| formula | space group | case | functional | result | observed |
|---|---|---|---|---|---|
| SrTe | P63/mmc | at 6 GPa | r2SCAN+D3(BJ) | V/N 33 Å³/atom | - |
| Ca2MgS3 | P-3m1 | - | GGA-PBEsol | min. optical phonon freq. at Γ (imag. as negative) 128.4 cm⁻¹; direction-averaged optical dielectric constant 5.376; n∞ (orientational average) 2.318; optical birefringence (extraordinary minus ordinary) 0.004 | - |
| PbHg3S2Te2 | R3m | - | r2SCAN+rVV10 | V/N 32 Å³/atom | - |
| barium monoxide | P63/mmc | - | r²SCAN | calculated density 5.118 g/cm^3; mean nearest-neighbor separation 2.620 angstrom; unit-cell parameter a 4.539 angstrom; mean distance d_avg of the 4 nearest atoms from the Ba site 2.662 angstrom | BaO (cubic, Fm-3m): density = 5.992 g/cm³ (single crystal, 298 K) |